rhombohedral LaY3Rh4 in R-3m, rhombohedral / r2SCAN / E_f: -0.80 eV per atom
monoclinic ZnSiP in C2/m, monoclinic / r2SCAN / V/N: 19.1 Å³/atom
triclinic C30H24N4O2 in P1, triclinic / r2SCAN+rVV10 / average Bader volume per C atom: 10.1 Å^3 / average Bader volume per H atom: 6.2 Å^3 / average Bader volume per O atom: 17.5 Å^3 / average Bader volume per N atom: 13.7 Å^3
triclinic CdNi(TeO3)2 in P1, triclinic / r2SCAN+U / avg. Bader charge (Cd): 1.33 e / avg. Bader charge (Ni): 1.36 e / avg. Bader charge (Te): 2.35 e / avg. Bader charge (O): -1.23 e
orthorhombic Y4GaSn3 in Pmm2, orthorhombic / r2SCAN / free-carrier plasma energy without interband screening: 3.29 eV / lowest principal unscreened plasma frequency: 2.00 eV / lowest plasmon energy: 13.55 eV / solar absorptivity of the opaque material: 53 % / visible light transmittance of a 10 nm film: 30 % / width of the hyperbolic frequency range: 0.00 eV
Mn5Fe(PO4)6 in P1 / r2SCAN+U / formation energy relative to the convex hull: 48 meV atom⁻¹ / volumetric mass density: 3.47 g/cm³
triclinic TiV12Mo6 in P-1, triclinic / r2SCAN / Ti 3d PDOS per atom integrated over occupied states: 2.9 / normalized first moment of the occupied Ti 3d projected density of states about E_F: -1.43 eV / V 3d PDOS per atom integrated over occupied states: 3.9 / normalized first moment of the occupied V 3d projected density of states about E_F: -1.43 eV / Mo 4d PDOS per atom integrated over occupied states: 5.4 / normalized first moment of the occupied Mo 4d projected density of states about E_F: -2.25 eV
tetragonal YPd9In2 in P4/mmm, tetragonal / r2SCAN / E_f: -0.61 eV per atom